Computed values

crystal  symmetry  system  theory  remark  result
reaction Mo(CO)2(NH3)(g) + e⁻ → Mo(CO)(NH3)⁺(g) + CO(g) + 2e⁻  -  -  B2GP-PLYP-D3(BJ)//ωB97X-D3(BJ)  not checked against measurements; a ground state's spin is unsure  thermochemical threshold at 0 K 7.73 eV
HfZrO4  Pc  point defect La_Hf, polar orthorhombic phase, Hf and Zr in alternate (001) planes, charge -1, atom: O with 2 Zr at 2.11 to 2.24 Å, 1 Hf at 2.15 Å and 1 La at 2.43 Å, 2.4 Å from the defect  HSE06 ΔSCF on r2SCAN geometries  such values missed their lab check  O 1s binding energy shift with respect to the corresponding site in the pristine bulk -0.50 eV; O 1s BE shift referenced to the mean over O sites in the pristine host -0.25 eV
CH3C(CH2)(CH3)NH2* → CH3C(CH2)CH3* + NH2* on Cu(111)  -  -  harmonic transition-state theory on r2SCAN+rVV10//rev-vdW-DF2  the same calculation in rev-vdW-DF2 missed its lab check on barriers  log10(k1/s⁻¹), forward step, T = 200 °C 2.6; log10(k1/s⁻¹), forward step, T = 300 °C 4.7; log10(k1/s⁻¹), forward step, T = 400 °C 6.2; common logarithm of the rate constant of the back reaction in s⁻¹ per site, at 300 °C and unit coverages 2.7
freestanding ZrO2 membrane with (001) faces and 6 cation layers, derived from the polar oIII polymorph (Pca2_1)  -  unpassivated film, in-plane lattice biaxially strained by +3%, c is the polar axis, surface names follow its pre-relaxation polarization  PBEsol on r2SCAN+rVV10 geometries  not checked against measurements  total energy of the uncleaved crystal at matching strain relative to that of undeformed monoclinic bulk (space group P21/c) 138.3 meV per cation
basal I2 SF, (0001) plane, in a random A3-type Ru0.833Ir0.167 alloy  -  in the absence of segregation  r2SCAN  rough  normal expansion of the fault 0.08 Å
KGa  Pnma  crystal structure from r²SCAN, cell edges b, c, a in order of increasing length  r2SCAN  -  areal ballistic conductance for transport normal to the (111) plane 0.211 ×10¹⁵ S/m²
interstitial H in amorphous In-Ga-Zn oxide (In:Ga:Zn = 1:3:6)  -  154-atom sample no. 7  HISS  a learned potential made the glass; the activation energy is too high, to judge by measurements  migration energy for long-range transport measured from the global-minimum site, charge state +1 1.36 eV
amorphous AlF3  -  reaction Al* + 3 F* + 3 C2H6(g) → Al vacancy + Al(C2H5)3(g) + 3 HF(g) at a top Al atom (originally bonded to 5 F), 1.39 nm² supercell  ωB97M-V//r2SCAN+rVV10  r2SCAN+rVV10 missed its lab check on which materials etch; one site of one small amorphous model  overall ΔE per removed atom 10.28 eV
Ga(NEt2)3 adsorbed on hydroxylated α-Al2O3(0001), with 15.3 bridging OH per nm²  -  coverage 0.73 per nm², intact  ωB97M-V//r2SCAN+rVV10  not checked against measurements; counts from the monomer, though the vapour can be largely dimers; a bond of the surface opens  binding energy to the surface (negative if bound) -1.46 eV
Ta(NH2)F5* → Ta(NH)F5* + H* on the N-terminated ε-TaN(10-11) surface  -  -  harmonic transition-state theory on r2SCAN+rVV10//rev-vdW-DF2  the same calculation in rev-vdW-DF2 missed its lab check on barriers; the barrier may be far too high, as the path may not begin at the reactant's lowest pose; further bonds break past the saddle  common logarithm of the rate constant of the back reaction in s⁻¹ per site, at 300 °C and unit coverages -13.2
rhombohedral perovskite LaAlO3  -  point defect Au_Al  r2SCAN  this charge state isn't settled  nearest-neighbour Au–O distance, charge state -2 1.97 Å; gold displacement from the lattice site in the -2 charge state 0.87 Å
gaseous SiMe2(NH2)2⁺  -  doublet, cation of: diaminodimethylsilane  ωB97X-D3(BJ)  -  zero-point energy EZP 3.445 eV
Th at the Σ3 (111)[1-10] symmetric tilt grain boundary in fcc Ir  -  one solute atom per 0.77 nm²  r2SCAN  this method missed its lab check  E_seg at the most favorable segregation site, relative to a substitutional site in bulk Ir (negative if bound) -0.21 eV
cubic Y2O3  Ia-3  point defect N_i, each chemical potential set to the energy per atom of the pure element  rev-vdW-DF2 with HSE06 band edges  a lower state may be missing; not checked against measurements  ΔHf (EF = E_VBM + Eg/2) 3.59 eV; equilibrium charge state for a mid-gap Fermi level -1 e
Co(CO)3(NO) adsorbed on a bare TiN(100) slab  -  coverage 0.86 × 10¹⁴ cm⁻², molecular state  r2SCAN+rVV10  this method missed its lab check; partly dissociated, with a bond stretched by over 18%  binding energy to the surface (negative if bound) -2.66 eV
Hf6NiSb2  P-62m  cell and coordinates from the r²SCAN meta-GGA  PBEsol + Boltzmann transport with a constant mean free path  the same calculation in r2SCAN missed its lab check; so anisotropic that a polycrystal's value can lie far from the mean  single-band carrier concentration at 295 K from the absolute value of the mean RH 0.355 ×10²² cm⁻³